[RPBE] WGe (P-6m2): density of states within about 0.2 eV of the Fermi level = 0.302 states/eV per atom, mean Fermi velocity = 4.727 10⁵ m/s
[vdW-DF-C09] Ti3NbCo12 (Cmmm), under an applied pressure of 5 GPa: density of states within about 0.4 eV of the Fermi level = 1.220 states/eV per atom